Formula, Symmetry, Theory, max. atomic spin moment m_s [μ_B]
rhombohedral CsCrS2, R-3m, RPBE, 3.060